First-principles data

ωB97X-D3(BJ) run on gaseous GaH2Br, name: bromodihydridogallium finished: harmonic normal-mode frequency no. 1 of 6 counted from the lowest = 315 cm^-1, harmonic normal-mode frequency no. 2 of 6 counted from the lowest = 495 cm^-1, harmonic normal-mode frequency no. 3 of 6 counted from the lowest = 618 cm^-1, harmonic normal-mode frequency no. 4 of 6 counted from the lowest = 746 cm^-1, harmonic normal-mode frequency no. 5 of 6 counted from the lowest = 2053 cm^-1, harmonic normal-mode frequency no. 6 of 6 counted from the lowest = 2055 cm^-1
scalar-relativistic LDA run on an isolated pair of neutral Sr and Ba atoms, lowest electronic state found, relative to the separate atoms (remark: not checked against measurements) finished: pair interaction energy at an interatomic distance of 1.4 Å = 65.66 eV, pair interaction energy at an interatomic distance of 1.5 Å = 46.65 eV, pair interaction energy at an interatomic distance of 1.6 Å = 33.59 eV, pair interaction energy at an interatomic distance of 1.8 Å = 17.37 eV, pair interaction energy at an interatomic distance of 2 Å = 8.950 eV, pair interaction energy at an interatomic distance of 2.2 Å = 4.658 eV
r2SCAN+rVV10 run on wurtzite-structure GaN containing 12.5 at.% zinc and 12.5 at.% silicon relative to total cations, fully relaxed, single Ga36Zn6Si6N48 SQS finished: volume per cation site = 22.18 Å³, lattice parameter ratio c/a = 1.630, mean wurtzite internal parameter u = 0.3766
r2SCAN+rVV10 run on polar orthorhombic (Pca21) ZrO2 with Ba on 3.12% of the cation sites and compensating vacancies on 1.56% of the O sites, (111) film at -2% biaxial strain, one quasi-random Zr31BaO63 cell, uniform polarization reversal with the polar and spacer layers swapping roles (remark: this method missed its lab check; real films switch at far lower fields) finished: intrinsic coercive field from the maximum slope of the switching path, forward = 7.9 MV/cm, intrinsic coercive field for backward switching, from the steepest slope of the energy path = 4.3 MV/cm
r2SCAN run on amorphous phase of In-Ga-Zn-O with 3:1:1 cation stoichiometry, In atom (bonded to 5 O; 2.68 Å from the defect) at an O vacancy (charge +2; the missing O was bonded to 1 In and 3 Zn; nearest metals Zn at 2.2 Å, Zn at 2.6 Å, In at 2.7 Å, Zn at 2.7 Å and Zn at 3.3 Å) (remark: such values missed their lab check, which had only other elements; a learned potential made the glass; the sign means little, as η is near 1) finished: ¹¹⁵In quadrupole coupling C_Q (eQV_zz/h) = -298 MHz, EFG asymmetry parameter η = 0.96
r2SCAN + Boltzmann transport with a constant relaxation time run on CaHg3 (space group P63/mmc), structure optimized with r2SCAN (remark: this method missed its lab check on Hall coefficients for a constant mean free path; a component's sign depends on the scattering that is assumed) finished: ordinary Hall effect (OHE) coefficient in a weak a-axis magnetic field at 295 K (negative for electrons) = -1.44 ×10⁻¹⁰ m³/C, low-field ordinary Hall coefficient RH at 295 K for B ∥ c = -0.069 ×10⁻¹⁰ m³/C, direction-averaged ordinary low-field Hall coefficient RH at 295 K (negative for electrons) = -0.985 ×10⁻¹⁰ m³/C
vdW-DF2 run on RuCp2 adsorbed on bare Cu(111), coverage 1.14 per nm², intact (remark: the same calculation in r2SCAN+rVV10 missed its lab check) finished: ΔE_ads (negative means binding) = -0.45 eV
RPBE run on N transport along the (11-21)/[1-100] symmetric tilt grain boundary in hexagonal close-packed Ru (remark: the same calculation in r2SCAN missed its lab check) finished: N_i migration barrier, [1-100] direction = 0.83 eV, N_i migration barrier, [11-2-6] direction = 0.83 eV
HSE06-D3(BJ)//r2SCAN+rVV10 run on Si(100)-(2×1), with one Cl on each dimer atom, etch step Cl2(g) → Cl (held as an anion, near the surface but with no covalent bond to it) + Cl (on a further Si and a further Si), with the surface's Si-Si parted (the first reaction of Cl2 near the Si-Si back bond of (*Si)SiCl3; once the site has reacted with 2 Cl2; Ge in place of one of the site's Si neighbours), 1.18 nm² cell (remark: r2SCAN+rVV10 missed its lab check on barriers; a higher saddle may lie on the way; another bond may react more easily; includes the strain of a crowded layer) finished: E(TS) − E(adsorbed state) = 1.17 eV, saddle-point energy relative to the separated reactants = 0.95 eV, Ea,rev = 0.21 eV, highest overall barrier between any state and a later state on the energy profile = 1.17 eV
B2GP-PLYP-D3(BJ)//ωB97X-D3(BJ) run on gaseous Mo(O2CH)2, name: bis(formato)molybdenum (remark: not checked against measurements; spin-contaminated) finished: vertical electron affinity (VEA) = 0.18 eV
r2SCAN+rVV10//rev-vdW-DF2 run on decomposition step of surface-bound cyclic CH2CH2CH2CH2CH to cyclic CH2CH2CH2CHCH plus adsorbed H on Al/Ni-terminated NiAl(110) (remark: not checked against measurements) finished: reaction energy for separately adsorbed reactants and products = -0.19 eV
CCSD(T)//PBE0-D3(BJ) run on gas-phase reaction SnBr4 → SnBr3 + Br finished: BDE at 298 K = 289.8 kJ/mol
PBEsol run on wurtzite-structure AlN containing 8.33 at.% zinc and 4.17 at.% tantalum relative to total cations, stress-free, single Al42Zn4Ta2N48 special quasirandom structure, collective polarization reversal through the hexagonal-BN-like intermediate (remark: not checked against measurements) finished: activation barrier for ferroelectric switching = 179.8 meV per formula unit, energy of the switched state relative to the initial state, with the dopant sites unchanged = 1.7 meV per formula unit, switched charge density along c divided by two (Ps) = 131.3 μC cm⁻²
transition-state theory on rev-vdW-DF2//r2SCAN+rVV10 run on amorphous Al2O3 film surface with an areal OH density of 7.2/nm², GeCl4 adsorbed, A = 1.11 nm² per cell (remark: not checked against measurements; includes a surface proton's move; one patch of a glass that a learned potential made; the slab has a lower form) finished: Arrhenius desorption activation energy of the intact molecule at 250 °C = 0.57 eV, log10(k_des/s⁻¹) for molecular desorption at 150 °C = 10.3, log10(k_des/s⁻¹) for molecular desorption at 250 °C = 11.6, log10(k_des/s⁻¹) for molecular desorption at 350 °C = 12.5, log10(k_des/s⁻¹) for molecular desorption at 450 °C = 13.1
r2SCAN run on beta-Si3N4, B substituting for Si, net charge -1 e (remark: such values missed their lab check; the frozen core may make Si's shifts 10 to 20% too large) finished: average change in silicon 2p binding energy from its perfect-crystal value for 2 atoms 2.8 Å from the defect center (initial-state approximation) = -0.67 eV, average change in silicon 2p binding energy from its perfect-crystal value for 2 atoms 2.9 Å from the defect center (initial-state approximation) = -0.61 eV, average change in silicon 2p binding energy from its perfect-crystal value for 4 atoms 3.0 Å from the defect center (initial-state approximation) = -0.64 eV
ωB97M-V//ωB97X-D3(BJ) run on gas-phase dissociation Ru(cod)(CO)3⁺ → Ru(CO)3 + cod⁺, cod: 1,5-cyclooctadiene (remark: not checked against measurements) finished: dissociation energy at 0 K = 4.44 eV
r2SCAN run on WSi2 (space group I4/mmm), free-standing [001] NW (diameter 0.44 nm), modeled as a periodic W3Si6 cell of 9 atoms (remark: this method missed its lab check on elements' work functions; partly reconstructed from the ideal cut; magnetic here, unlike the bulk, perhaps spuriously) finished: work function = 4.28 eV
r2SCAN+rVV10 run on clean GaAs(110) surface with an adsorbed Au_2 cluster, lowest-energy structure lying parallel to the surface finished: minimum Au–Au distance within the cluster = 2.75 Å, shortest adsorbate–Ga(surface) distance = 2.48 Å, Q_Bader of the cluster = -0.52 e, ms of the cluster (Hirshfeld, net) = 0.0 Bohr magnetons, adhesion energy of the cluster to the support, without cluster relaxation energy (positive = attractive) = 3.76 eV
LAK on r2SCAN geometries run on amorphous phase of In-Ga-Zn-O with 1:3:6 cation stoichiometry, O atom (bonded to 2 Ga and 2 Zn; 2.51 Å from the defect) at an O vacancy (charge +2; the missing O was bonded to 1 Ga and 2 Zn; nearest metals Zn at 1.9 Å, Ga at 2.4 Å, Zn at 2.5 Å, Ga at 2.8 Å and Zn at 3.6 Å) (remark: such values missed their lab check; a learned potential made the glass) finished: NQCC C_Q for ¹⁷O = 2.25 MHz
harmonic transition-state theory on RPBE//rev-vdW-DF2 run on *MoOBr3 → *MoOBr2 + *Br on Mo(110) predosed with carbon to 8.9 atoms nm⁻², in-plane cell area 1.12 nm² (remark: the surface itself rearranges; the layer rearranges into a higher form than its reference, and a lower one may exist; an adsorbed state may be short-lived; the layer rearranges into a lower form than its reference; the layer has a lower arrangement that the search missed; may include a further rebuilding of the surface) finished: log10 of the backward rate constant in site⁻¹ s⁻¹ at 300 °C and unit coverages = -1.4
harmonic transition-state theory on r2SCAN+rVV10//rev-vdW-DF2 run on reaction Al(CH3CH(CH2)CH3)3* → Al(CH3CH(CH2)CH3)2* + CH3CH(CH2)CH3* on Al-terminated θ-CuAl2(001) precovered with 1.1 acac per nm², 1.83 nm² cell, acac: acetylacetonate (remark: the same calculation in rev-vdW-DF2 missed its lab check on clean surfaces' barriers; the barrier may be too high, as the path starts above the reactants' lowest state; the layer rearranges into a higher form than its reference, and a lower one may exist; may be too fast, as any rise to the separated fragments isn't counted) finished: log₁₀ of the reaction probability per gas-surface collision at 300 °C, without blocking by the layer = 0.0
r2SCAN ΔSCF on r2SCAN+rVV10 geometries run on (101) facet of SiO2 in the α-cristobalite phase capped with 4.9 Cl per nm², surface Si atom (bonded to 3 O and Cl; 2.4 Å below the surface's top heavy atom; one of 4 alike) (remark: its lab check passed, but had no case like this) finished: Si 2p3/2 core ionization energy (vacuum-level reference, calibrated using one measured peak) = 109.21 eV, ΔEB(Si 2p3/2) relative to the substrate line = 0.17 eV, initial-state component of the Si 2p3/2 binding energy shift with respect to the substrate line = 0.24 eV, final-state contribution to the Si 2p3/2 core-level shift relative to the substrate peak = -0.07 eV
r2SCAN ΔSCF on r2SCAN+rVV10 geometries run on bare Rh(111), surface Rh atom (bonded to 2 H and 9 Rh; level with the adsorbate-free surface's top heavy atom) beside reacted H2 (split into 2 × H (on Rh)), coverage 1.01 per nm² (remark: other products may be lower) finished: binding energy of the Rh 3d5/2 photoemission line (zero at the Fermi level, calibrated using one measured line) = 306.84 eV, ΔEB(Rh 3d5/2) relative to the substrate line = -0.38 eV, initial-state component of the Rh 3d5/2 binding energy shift with respect to the substrate line = -0.45 eV, final-state contribution to the Rh 3d5/2 core-level shift relative to the substrate peak = 0.07 eV
HSE06 on r2SCAN+rVV10 geometries run on the 180° domain wall on (10-10) in wurtzite AlN, the zigzag inversion boundary IDB*, at +4% biaxial strain across the polar axis (remark: not checked against measurements) finished: domain wall formation energy per unit area = 202 mJ/m², ΔE‡ for a one-step displacement of the whole domain wall, per wall area = 336.9 mJ/m²
scalar-relativistic r2SCAN run on Sb + Ta system (two neutral atoms in free space), lowest electronic state found, relative to the separated-atom limit (remark: not checked against measurements; lacks spin-orbit coupling, which matters here) finished: pair interaction energy at an interatomic distance of 1.8 Å = 8.017 eV, pair interaction energy at an interatomic distance of 2 Å = 0.890 eV, pair interaction energy at an interatomic distance of 2.2 Å = -2.099 eV, pair interaction energy at an interatomic distance of 2.4 Å = -2.999 eV
transition-state theory on r2SCAN+rVV10 run on amorphous TiO2 film surface with an areal OH density of 4.1/nm², reaction [C5H7O2]* + Hf(NMe2)4 → NMe2* + [C5H7O2]Hf(NMe2)3* (Hf(NMe2)4 = tetrakis(dimethylamido)hafnium) at a full inhibitor layer of acetylacetone (enol) (bound by Hacac + OH* → C5H7O2* + H2O; 2.0 per nm²), less one molecule per cell,, 1.46 nm² supercell, gas pressure 10 Pa (remark: not checked against measurements; from a constrained structure, not a true saddle; one patch of a glass that a learned potential made; the product can fall back, so it assumes a further step that takes 1 s; with estimated vibrations) finished: base-10 logarithm of the per-site net rate in s⁻¹ at 150 °C, assuming no competing reactions = -5.3, base-10 logarithm of the per-site net rate in s⁻¹ at 250 °C, assuming no competing reactions = -7.6, base-10 logarithm of the per-site net rate in s⁻¹ at 350 °C, assuming no competing reactions = -9.6
HSE06 on r2SCAN geometries run on amorphous Ga-Zn oxide (Ga:Zn = 1:1), Zn atom (bonded to 4 O; 2.80 Å from the defect) at interstitial H (charge +1; as a hydroxyl; nearest metals Zn at 2.3 Å, Zn at 2.4 Å, Zn at 2.5 Å, Zn at 2.8 Å and Zn at 3.2 Å) (remark: such values missed their lab check; a learned potential made the glass) finished: ⁶⁷Zn quadrupolar coupling constant C_Q = -20.3 MHz
r2SCAN+rVV10 run on Ru(EtCp)2 adsorbed on bare monoclinic HfO2(-111), molecular adsorption, coverage 0.76 nm⁻² finished: surface preparation energy (distortion to the adsorption geometry) = 0.19 eV, E_def(adsorbate) = 0.08 eV, interaction energy of the deformed adsorbate and surface = -1.52 eV, nonlocal dispersion contribution to the adsorption energy = -0.78 eV
transition-state theory on r2SCAN+rVV10 (no better than guessing on published processes) run on Ru(0001), with a quarter layer of O in hcp hollows (2×2) versus amorphous HfO2 with 6.7 OH per nm², initial uptake of MoO2Cl2 with no inhibitor, precursor at 10 Pa (remark: this method missed its lab check on sticking probabilities; first steps on ideal surfaces, not a film's selectivity; one patch of a glass that a learned potential made; this approach missed its lab check on selectivity; uptake on O-covered Ru may be too high) finished: log10 of the uptake rate on O-covered Ru over that on HfO2 (250 °C) = 0.0, log10 of the uptake rate on O-covered Ru over that on HfO2 (400 °C) = 0.0, log10 of the uptake rate on O-covered Ru over that on HfO2 (550 °C) = -0.1
r2SCAN run on amorphous InGaZnO4 with a low mass density of 5.24 g cm⁻³, In atom (neighbours O at 2.08, 2.09, 2.21 and 2.31 Å; H at 1.80 Å; nearest metal Zn at 3.15 Å; 1.8 Å from the defect) at an O vacancy holding one H (charge +1; as H on metal; the missing O was bonded to 2 In and 2 Zn; nearest metals In at 2.2 Å, Zn at 2.3 Å, Zn at 3.2 Å, In at 3.3 Å and Ga at 3.5 Å) (remark: such values missed their lab check, which had only other elements; a learned potential made the glass; includes a lasting rearrangement of the glass) finished: ¹¹⁵In quadrupole coupling C_Q (eQV_zz/h) = -317 MHz, EFG asymmetry parameter η = 0.40
r2SCAN+rVV10 run on tetragonal (P42/nmc) Hf0.5Zr0.5O2 doped with 6.25 at.% Ge (cation basis), fully relaxed, single Hf15Zr15Ge2O64 SQS (remark: not checked against measurements) finished: shortest pseudocubic lattice parameter = 5.054 Å, intermediate axis length of the pseudocubic unit cell = 5.055 Å, long-axis lattice parameter of the pseudocubic cell = 5.199 Å
PBE0-D3(BJ)//ωB97X-D3(BJ) run on gaseous IrOF4, name: tetrafluorooxoiridium finished: ΔE_elec (quartet − doublet) = 0.10 eV